First-principles data

crystal; case; method; remark; result
bare β-Mo₂N-type tetragonal W₂N(001); ordered monolayer of the carboxylic acid C9H18O2 (R-COOH → RCOO* + ½ H2, R = octyl), molecular coverage 3.64 nm⁻², 2 per periodic cell; r2SCAN+rVV10 on rev-vdW-DF2 geometries; "this kind of calculation missed its lab check; such changes were mostly too negative"; coating-induced work function change -1.37 eV
bare Al(111); ordered monolayer of the phosphonic acid C18H39O3P (R-PO(OH)2 → RPO3* + H2, R = octadecyl), 4.84 molecules per nm², 1 per cell; BEEF-vdW on rev-vdW-DF2 geometries; "this kind of calculation missed its lab check; such changes were mostly too negative; a thicker slab binds a little more weakly; the molecules pull a cation off the surface, and may etch it"; coating-induced work function change -1.74 eV
bare Re(0001) substrate; ordered monolayer of the phosphonic acid C10H6F17O3P (R-PO(OH)2 → RPO3H* + ½ H2, R = 1H,1H,2H,2H-perfluorodecyl), molecular coverage 2.54 nm⁻², 1 per periodic cell; BEEF-vdW on rev-vdW-DF2 geometries; "this kind of calculation missed its lab check; such changes were mostly too negative"; coating-induced work function change -0.34 eV
clean AlN(101̄0) surface; ordered monolayer of C6H6O (R-OH → RO* + H*, R = phenyl, H* on a surface anion), molecular coverage 2.59 nm⁻², 2 per periodic cell; rev-vdW-DF2; "this kind of calculation missed its lab check; such changes were mostly too negative"; vacuum level shift ΔE_vac on coating, excluding band bending -0.83 eV
bare hexagonal La2O3(0001); ordered monolayer of the thiol C10H5F17S (R-SH → RS* + H*, R = 1H,1H,2H,2H-perfluorodecyl, H* on a surface anion), 2.49 molecules per nm², 1 per cell; BEEF-vdW on rev-vdW-DF2 geometries; "this kind of calculation missed its lab check; such changes were mostly too negative; includes a rearrangement of the surface"; vacuum level shift ΔE_vac on coating, excluding band bending 0.09 eV
bare wurtzite ZnO(10-10); ordered monolayer of C6H6O (R-OH → RO* + H*, R = phenyl, H* on a surface anion), 3.98 molecules per nm², 2 per cell; optB88-vdW on rev-vdW-DF2 geometries; "this kind of calculation missed its lab check; such changes were mostly too negative"; vacuum level shift ΔE_vac on coating, excluding band bending -0.12 eV
bare NiAl(110); ordered monolayer of the thiol C8H18S (R-SH → RS* + ½ H2, R = octyl), 4.33 molecules per nm², 1 per cell; rev-vdW-DF2; "this kind of calculation missed its lab check; such changes were mostly too negative"; coating-induced work function change -1.30 eV
unpassivated (110) face of rutile-structured SnO₂; ordered monolayer of the carboxylic acid C13H10O2 (R-COOH → RCOO* + H*, R = biphenyl-4-yl, H* on a surface anion), molecular coverage 2.33 nm⁻², 1 per periodic cell; r2SCAN+rVV10 on rev-vdW-DF2 geometries; "this kind of calculation missed its lab check; sensitive to the slab's thickness; such changes were mostly too negative"; vacuum level shift ΔE_vac on coating, excluding band bending -2.04 eV
clean TiN(100) surface; ordered monolayer of the phosphonic acid C11H25O4P (R-PO(OH)2 → RPO3H* + ½ H2, R = 11-hydroxyundecyl), molecular coverage 4.48 nm⁻², 2 per periodic cell; rev-vdW-DF2; "this kind of calculation missed its lab check; such changes were mostly too negative"; coating-induced work function change 0.87 eV
bare Ir(111) substrate; ordered monolayer of the thiol C7H8S (R-SH → RS* + ½ H2, R = benzyl), molecular coverage 3.93 nm⁻², 2 per periodic cell; BEEF-vdW on rev-vdW-DF2 geometries; "this kind of calculation missed its lab check; such changes were mostly too negative"; coating-induced work function change -1.74 eV
bare Cu(100) substrate; ordered monolayer of the thiol C11H22S (R-SH → RS* + ½ H2, R = undec-10-enyl), molecular coverage 5.26 nm⁻², 2 per periodic cell; optB88-vdW on rev-vdW-DF2 geometries; "this kind of calculation missed its lab check; without the metal adatoms that real thiolates bind; such changes were mostly too negative; noisy by about 0.05 eV"; coating-induced work function change -1.44 eV
bare WC(0001), ending in W; ordered monolayer of the phosphonic acid C10H6F17O3P (R-PO(OH)2 → RPO3H* + ½ H2, R = 1H,1H,2H,2H-perfluorodecyl), molecular coverage 2.28 nm⁻², 1 per periodic cell; rev-vdW-DF2; "this kind of calculation missed its lab check; such changes were mostly too negative"; coating-induced work function change -1.69 eV
bare Ta(110) substrate; ordered monolayer of the phosphonic acid C11H25O4P (R-PO(OH)2 → RPO3H* + ½ H2, R = 11-hydroxyundecyl), molecular coverage 5.21 nm⁻², 2 per periodic cell; optB88-vdW on rev-vdW-DF2 geometries; "this kind of calculation missed its lab check; such changes were mostly too negative; noisy by about 0.05 eV"; coating-induced work function change -1.84 eV
bare Ag(111) substrate; ordered monolayer of the alcohol C12H26O (R-OH → RO* + ½ H2, R = dodecyl), molecular coverage 3.97 nm⁻², 2 per periodic cell; optB88-vdW on rev-vdW-DF2 geometries; "this kind of calculation missed its lab check; such changes were mostly too negative; noisy by about 0.05 eV"; coating-induced work function change -0.84 eV
bare Ru(0001) substrate; ordered monolayer of the carboxylic acid C12H25NO2 (R-COOH → RCOO* + ½ H2, R = 11-aminoundecyl), molecular coverage 4.54 nm⁻², 2 per periodic cell; optB88-vdW on rev-vdW-DF2 geometries; "this kind of calculation missed its lab check; such changes were mostly too negative; noisy by about 0.05 eV"; coating-induced work function change -2.39 eV
clean β-Ga₂O₃ (010) surface; ordered monolayer of the amine C18H39N (R-NH2 → RNH2*, R = octadecyl), molecular coverage 1.46 nm⁻², 1 per periodic cell; optB88-vdW on rev-vdW-DF2 geometries; "this kind of calculation missed its lab check; such changes were mostly too negative"; vacuum level shift ΔE_vac on coating, excluding band bending -1.03 eV